DFT results

With r2SCAN meta-GGA, we obtain for a Zn atom (bonded to 4 O; 2.31 Å from the defect) at an O vacancy holding two H (charge +2; as one H on metal and a hydroxyl; the missing O was bonded to 1 In and 2 Zn; nearest metals Zn at 1.7 Å, In at 2.1 Å, Zn at 2.5 Å, In at 3.4 Å and In at 3.5 Å) in amorphous indium zinc oxide with an atomic In:Zn ratio of 2:1 (remark: such values missed their lab check; a learned potential made the glass; the sign means little, as η is near 1) a nuclear quadrupole coupling constant C_Q of ⁶⁷Zn of 24.5 MHz and an electric-field-gradient (EFG) asymmetry η of 0.92.

With r2SCAN meta-GGA, we obtain for a Zn atom (bonded to 4 O; 3.81 Å from the defect) at an O vacancy with one H 2.6 Å away (charge -1; as H on metal; the missing O was bonded to 1 In, 1 Ga and 1 Zn; the metals nearest to the vacant site are In at 1.5 Å, Ga at 1.6 Å, Ga at 2.6 Å, Ga at 3.5 Å and Ga at 3.6 Å) in amorphous form of InGaZnO4 (remark: such values missed their lab check; a learned potential made the glass; the structure isn't a minimum in HSE06; metals trap two of the electrons, and in HSE06 such forms are almost never as stable as charge +1) a nuclear quadrupole coupling constant C_Q of ⁶⁷Zn of -27.8 MHz and an electric-field-gradient (EFG) asymmetry η of 0.24.